DFT results

LaC [I4/mmm]
functional: r²SCAN+rVV10
formation energy from the elements: 0.2 eV atom⁻¹